Rb2LiAlF6 in Fm-3m; r2SCAN; E_compound − E_competing phases: 20 meV/atom
Ba2TiReO6 in R-3m; r²SCAN+U; E_compound − E_competing phases: 9 meV/atom